HSE06 run on MgHf2O5 [Imm2] finished: computed least direct gap = 5.40 eV, density = 8.22 g/cm³, energy above competing phases = 123 meV/atom
r²SCAN run on rhombohedral AuTiS₂ [R3̄m, no. 166] finished: energy of formation = -1.1 eV per atom
r2SCAN+rVV10 run on monoclinic AgHgSCl [P2/m, no. 10] finished: net moment = 0.0 μB per atom
r²SCAN run on hexagonal Ba₃Ir(CN)₃ [P6₃/m, no. 176] finished: energy of formation = -0.8 eV per atom
r2SCAN+rVV10 run on hexagonal Ba₂ThP₂S [P6₃/mmc, no. 194] finished: net moment = 0.0 μB per atom
r²SCAN run on hexagonal ThMg₂ [P6/mmm, no. 191] finished: energy of formation = 0.0 eV per atom [measured: ThMg2 (phase not stated): formation enthalpy = -7.5 kcal/mol (298 K)]
r²SCAN run on hexagonal TaNbN₂ [P6̄m2, no. 187] finished: net moment = 0.0 μB per atom
r2SCAN+rVV10 run on orthorhombic NiPtZn₂ [Pnma, no. 62] finished: energy of formation = -0.4 eV per atom
r²SCAN run on cubic Li₂AgTl [F4̄3m, no. 216] finished: energy of formation = -0.2 eV per atom
r²SCAN run on B2 NdTl finished: density = 9.85 g/cm³, states at Fermi level = 0.608 per eV per atom
PBE run on trigonal TlTaCl₆ [P3̄1c, no. 163] finished: volume = 39 Å³ per atom
PBE run on tetragonal LaZrSn [I4/mmm, no. 139] finished: density = 6.67 g/cm³, energy above competing phases = 18 meV/atom, cohesive energy = 5.09 eV/atom, states at Fermi level = 1.10 per eV per atom